Simulation summary

Task: estimate the HSE03 result for VSnO4 (space group I41md).
Answer: largest spin moment on one atom 0.893 μB

Task: estimate the DFT (PBEsol) result for a (010) film of TaW2Mo (about 11 Å thick (on the ordered crystal's own axes)).
Answer: density of states within about 0.2 eV of the Fermi level 0.641 states/eV per atom

Q: What does DFT (PBEsol) give for In3Te (space group P4/mmm)?
A: The formation energy is -0.08 eV per atom.

Task: estimate the r2SCAN meta-GGA result for an Au_Mg center (site 2 of 3) in Mg3HgZn2S6 (space group Cm) (1 in 9).
Answer: computed widest gap near the Fermi level 1.718 eV and computed gap between filled and empty levels 0.180 eV